Iodoethane adsorbed on amorphous SiO2 with 4.1×10¹⁴ OH/cm² (1.45 nm² cell, gas at 10 Pa) was studied in transition-state theory on HSE06-D3(BJ)//r²SCAN+rVV10 (remark: not checked against measurements; one patch of a glass that a learned potential made; the slab has a lower form), where its log₁₀ of the equilibrium fractional surface coverage of the undissociated molecule at 250 °C, reactions excluded equals -4.5.